| Crystal | Symmetry | Case | Functional | Remark | Result |
|---|---|---|---|---|---|
| Al2 Bi1 O8 Sb1 | Cmmm | Ga atom occupying an Al lattice site, substituted fraction x = 1/4 | r2SCANh | - | computed occupied-unoccupied gap 1.748 eV |
| Al1 As7 Ga7 Sb1 | R3m | neutral vacancy on the Ga sublattice (site 7 of 7), supercell of 48 atoms | HSE06 | - | computed occupied-unoccupied gap 0.000 eV; net spin magnetic moment per cell 1 μB; largest local magnetic moment (spin contribution) 0.126 μB |
| Ge5 Si1 | P31m | Ga atom occupying a Si lattice site, substituted fraction x = 1/6 | LDA | - | computed occupied-unoccupied gap 0.000 eV |
| Al1 Ga1 O2 | R3̄m | F atom occupying an O lattice site, substituted fraction x = 1/14 | LDA | - | computed occupied-unoccupied gap 0.000 eV |
| Se1 Te3 Zn4 | P3m1 | neutral Zn interstitial, supercell of 32 atoms | PBEsol+U | - | computed occupied-unoccupied gap 0.000 eV |
| Ba1 Mo6 Te6 | P6̄ | - | HISS | - | computed occupied-unoccupied gap 0.120 eV |
| Ge5 Sn1 | P3m1 | Al atom occupying a Sn lattice site (site 1 of 2), substituted fraction x = 1/8 | PBEsol | - | computed occupied-unoccupied gap 0.000 eV |
| Co3B2O6 | Pnnm | Fe substituting for Co (site 1 of 2), 1 in 12 | PBEsol | not the ground state | computed occupied-unoccupied gap 0.000 eV |
| As3 B4 Ga2 Sb3 | P3m1 | neutral vacancy on the Ga sublattice (next to 4 As), supercell of 36 atoms | PBEsol+D3(BJ) | - | computed occupied-unoccupied gap 0.000 eV |
| Ba2 Br1 P7 | P2₁/m | neutral vacancy on the P sublattice (site 5 of 5), supercell of 40 atoms | DD-r2SCANH | - | computed occupied-unoccupied gap 1.209 eV; net spin magnetic moment per cell 1 μB; largest local magnetic moment (spin contribution) 0.200 μB |
| Al1 As4 In5 P2 | P3m1 | - | AM05 | - | computed occupied-unoccupied gap 0.175 eV |
| Al2 Ga5 P4 Sb3 | Cm | - | LDA | - | computed occupied-unoccupied gap 0.000 eV |
| Cd1 Hg1 S1 Te1 | I2₁2₁2₁ | Ga atom occupying a Hg lattice site, substituted fraction x = 1/8 | r2SCAN+SOC | - | computed occupied-unoccupied gap 0.000 eV |
| Al1 As4 Ga7 P4 | R3m | neutral vacancy on the As sublattice (site 3 of 4), supercell of 48 atoms | HSE06 | - | computed occupied-unoccupied gap 0.000 eV; largest local magnetic moment (spin contribution) 0.123 μB |
| As1 Ga3 P2 | C2/m | neutral vacancy on the Ga sublattice (next to 1 Ga and 3 P), supercell of 36 atoms | WC | - | computed occupied-unoccupied gap 0.000 eV |
| Ge5 Si5 Sn6 | P3m1 | In atom occupying a Ge lattice site (site 1 of 5), substituted fraction x = 1/15 | PBEsol | - | computed occupied-unoccupied gap 0.000 eV |
| triclinic CaGe₂O₅ | - | Na atom occupying a Ge lattice site (site 1 of 3), substituted fraction x = 1/8 | r2SCAN+D3(BJ)-ATM | - | computed occupied-unoccupied gap 0.826 eV |
| MgPbSn4Se6 | P2/m | neutral Se vacancy (site 3 of 4), 24-atom cell | vdW-DF2 | - | computed occupied-unoccupied gap 0.105 eV |
| MnSe2O5 | C2/c | neutral Mn vacancy, 32-atom cell | PBEsol | - | computed occupied-unoccupied gap 0.336 eV |
| CdSiP2 | I-42d | Ru substituting for Cd, 1 in 8 | HSE06 | - | computed occupied-unoccupied gap 0.000 eV |
| InGaB2As4 | P1 | - | LDA | - | computed occupied-unoccupied gap 0.158 eV |
| B2 Ca1 H16 N4 | C2/m | Cd atom occupying a B lattice site, substituted fraction x = 1/6 | DSH | - | computed occupied-unoccupied gap 4.454 eV; net spin magnetic moment per cell 1 μB; largest local magnetic moment (spin contribution) 0.204 μB |
| wurtzite-stannite Cu₂CdSiSe₄ | - | Te atom occupying a Cu lattice site, substituted fraction x = 1/8 | r2SCAN+D3(BJ) | - | computed occupied-unoccupied gap 0.322 eV |
| Sc4In3AlN8 | Pmm2 | neutral N vacancy (site 3 of 6), 32-atom cell | PBEsol | - | computed occupied-unoccupied gap 0.000 eV |
| Ti2Sn3S6Se4 | P3m1 | Bi substituting for Se (site 1 of 4), 1 in 12 | rVV10 | - | computed occupied-unoccupied gap 0.000 eV |
| CdZn3S2Se2 | Amm2 | As substituting for S (next to 2 Cd and 2 Zn), 25% As | DD-r2SCANH | - | computed occupied-unoccupied gap 0.000 eV |
| Ir1 Mg1 Ru1 Ta1 | F4̄3m | - | rev-vdW-DF2 | - | computed occupied-unoccupied gap 0.000 eV |
| Al9 Mn3 Si1 | P6₃/mmc | Cr atom occupying a Mn lattice site, substituted fraction x = 1/6 | HSE06 | doubtful: the moment doesn't fit the electron count, so bands are partly filled on this k-mesh | computed occupied-unoccupied gap 0.000 eV; net spin magnetic moment per cell 10.5 μB; largest local magnetic moment (spin contribution) 2.584 μB |
| Ga1 In1 S3 | P6₁ | Mo atom occupying a Ga lattice site, substituted fraction x = 1/6 | DD-RSH-CAM | - | computed occupied-unoccupied gap 1.657 eV; net spin magnetic moment per cell 1 μB; largest local magnetic moment (spin contribution) 0.725 μB |
| Ga1 In1 S1 Te1 | P6̄m2 | neutral O at an interstitial site, supercell of 32 atoms | HSE06+D3(BJ) | - | computed occupied-unoccupied gap 0.065 eV |
| Cd3 S5 Se3 Zn5 | Pm | Bi atom occupying a Se lattice site (next to 3 Cd and 1 Zn), substituted fraction x = 1/6 | DD-RSH-CAM | - | computed occupied-unoccupied gap 0.000 eV |
| stannite-type Cu₂ZnSiTe₄ | - | Hf atom occupying a Cu lattice site, substituted fraction x = 1/10 | HSE06 | doubtful: the run may have ended in a false, metastable or unconverged electronic or spin state | computed occupied-unoccupied gap 0.000 eV |